Simulation summary

silicon (Si), B–Zn defect pair (B_{Si}–Zn_{Si}), charge 0, spin 1/2, about Cs symmetry, nucleus: Si with 4 Si at 2.35 to 2.36 Å, 3.79 Å from the atom with the most spin, mean of 2 alike | DFT-HSE06 (remark: the ground state is unsure; probably depends on the cell's size) | site spin magnetisation (Voronoi-cell integration): 0.017 electrons | atomic s spin population ρ_s (PAW sphere): 0.001 electrons | PAW-sphere p spin population of the atom: 0.008 electrons
4H-SiC (P63mc), Y on Si's site, 4H polytype, charge 0, spin 1/2, on the quasi-cubic site of Si, about Cs symmetry, nucleus: C with 4 Si at 1.91 to 1.95 Å and 1 Y at 2.91 Å, 3.2 Å from the atom with the most spin | r2SCAN on HSE06 geometries | site spin magnetisation (Voronoi-cell integration): 0.029 electrons